Simulation summary

1. rhombohedral Ba2La2NiO12Te2 [#148], (10-17) face, half a plane of O termination above O: r²SCAN+U surface formation energy 1.00 J m⁻²
2. m-zirconia, carbon–fluorine defect pair (C_O–F_i): r2SCAN meta-GGA (remark: C_O–F_i can rearrange into a lower defect; F_i can rearrange into a lower defect) pair binding energy ((C_O–F_i)[−3] from C_O[−2] + F_i[−1], > 0 is attractive) -0.15 eV
3. Ni4B3 [C2/c], dilute La solute on Ni's site: r2SCAN meta-GGA solution energy at the solubility limit 5.66 eV, volume change 18.1 Å³ per solute atom
4. h-BN [P63/mmc], (0001) surface, ending in BN over BN, from the bulk band edges: HSE06 hybrid DFT conduction band minimum below the vacuum level 1.08 eV [measured: BN (cubic, F-43m): electron affinity = -0.3 eV]
5. monoclinic Ba3Bi2O16P4 [#15], oxygen-site fluorine (F_O), 8f site at (0.07, 0.09, 0.05), most favorable growth conditions for the defect: r²SCAN with HSE06 band edges formation energy ΔEf with the Fermi level at the center of the bandgap 0.25 eV
6. La2MgNi2 [P4/mbm], (110) surface, ending in La over Ni: r2SCAN meta-GGA work function 2.93 eV
7. orthorhombic CuLuS3Sr [#63], sulfur vacancy defect (Vac_S), 8f site at (0, 0.37, 0.56), most favorable growth conditions for the defect: r²SCAN with HSE06 band edges (remark: further charges may be stable) ΔEf(q = +2) with the Fermi energy at the VBM 0.42 eV, ΔEf(q = +1) with the Fermi energy at the VBM 1.52 eV, ΔEf(q = 0) with the Fermi energy at the VBM 2.88 eV
8. rhombohedral Ba2C6MgN6O6 [#148], electron trapped by its own lattice distortion: r2SCAN meta-GGA polaron stabilization energy 0.45 eV, level depth from the CBM (E_CBM − E) 1.15 eV, lattice distortion energy 0.70 eV
9. cubic Au3Bi4La3 [#220], bismuth-site tellurium (Te_Bi): HSE06 hybrid DFT (+1/0) defect level above the top of the valence band 0.77 eV, (+1/0) defect level below the bottom of the conduction band 0.00 eV
10. tetragonal AgAl3As2Se2 [#115], arsenic-on-selenium antisite (As_Se), under the most favorable growth conditions for the defect: r²SCAN with HSE06 band edges (remark: further charges may be stable) formation energy ΔEf with the Fermi level at the center of the bandgap 0.58 eV
11. diamond-cubic Ge [Fd-3m], P on Ge's site next to interstitial F: HSE06 hybrid DFT (remark: shallow levels aren't counted) only stable defect charge 0 e
12. tetragonal Ge3IrLa [#107], (100) face, Ge3IrLa termination above Ge3IrLa: r2SCAN meta-GGA direction-averaged surface stress (tensile positive) 2.6 N/m
13. monoclinic Ge3Ni4Si [#11], vanadium dissolved at low concentration: r2SCAN meta-GGA (remark: it replaces Ni) solution energy at the solubility limit 1.16 eV, volume change 5.4 Å³ per solute atom, solute magnetic moment 1.1 Bohr magnetons
14. 4H-silicon carbide, magnesium–vacancy defect pair (Mg_Si–Vac_C): HSE06 hybrid DFT (remark: at or just beyond a band edge in HSE06) (+2/+1) defect level above the top of the valence band -0.08 eV, (+2/+1) defect level below the bottom of the conduction band 3.22 eV
15. zinc-blende GaAs [F-43m], Ni on Ga's site: r²SCAN with HSE06 band edges FWHM at 300 K of the luminescence from electron capture by a centre of charge 0 0.24 eV
16. monoclinic As4Si2Sr3 [#15], hydrogen interstitial (H_i): HSE06 hybrid DFT (+1/−1) defect level above the top of the valence band 1.05 eV, (+1/−1) defect level below the bottom of the conduction band 0.45 eV